{"formula": "Y-doped wurtzite Al0.67Sc0.33N with Y on 8.33% of cation sites", "case": "(0001) film, εxx = εyy = -3%, single SQS cell (Al28Sc16Y4N48), single ferroelectric domain", "xc": "DFT (LDA)", "remark": "the same calculation in r2SCAN+rVV10 missed its lab check", "d33,f (clamped film, out-of-plane) [pm/V]": 8.18}
{"formula": "polar orthorhombic (Pca21) HfO2 with Mg on 3.12% of the cation sites and compensating vacancies on 1.56% of the O sites", "case": "(111) film at +3% biaxial strain, one quasi-random Hf31MgO63 cell, single domain, axis 1 the long one and 3 along the polarization as counted from fluorite", "xc": "DFT-r2SCAN", "remark": "not checked against measurements; functionals disagree widely", "d33,f (clamped film, out-of-plane) [pm/V]": 0.71}